Simulation summary

| compound | symmetry | functional | remark | mixing enthalpy with respect to Pm-3m CoGa and Pm-3m CoHf [meV/atom] |
|---|---|---|---|---|
| Co2HfGa | P4/mmm | HSE12 | doubtful: the cell and its end members may not have kept one structure | 270.6 |